First-principles data

Crystal	Case	Functional	Remark	Result
clean NiAl(110) surface	surface Ni atom (bonded to 6 Al and 3 Ni, and to Cl of the adsorbate; 0.2 Å below the adsorbate-free surface's top heavy atom) beside reacted SOCl2 (split into OS (on Al and Ni) and 2 × Cl (on Al and Ni)), adsorbate coverage of 1.08 per nm²	r2SCAN ΔSCF on r2SCAN+rVV10 geometries	its lab check passed, but had no case like this; other products may be lower	Ni 2p3/2 core-level binding energy relative to EF (calibrated against one experimental peak) 852.46 eV; EB(Ni 2p3/2) − EB(substrate Ni 2p3/2) -0.41 eV; initial-state Ni 2p3/2 chemical shift referenced to the substrate signal -0.36 eV; final-state relaxation term in BE(Ni 2p3/2) − BE(substrate Ni 2p3/2) -0.05 eV
clean (010)-oriented NiSi surface (Pnma convention, b shorter than a and c)	surface Ni atom (bonded to 4 Si, and to 2 Si of the adsorbate; 0.2 Å above the adsorbate-free surface's top heavy atom) beside reacted Si2H6 (split into H4Si2 (on Ni) and 2 × H (on Si)), adsorbate coverage of 0.89 per nm²	PBEsol ΔSCF on r2SCAN+rVV10 geometries	its lab check passed, but had no case like this; the thin slab distorts; the surface is metastable, as it has a lower form; its calibration, in a metal, may not carry over; other products may be lower	Ni 2p3/2 core-level binding energy relative to EF (calibrated against one experimental peak) 853.56 eV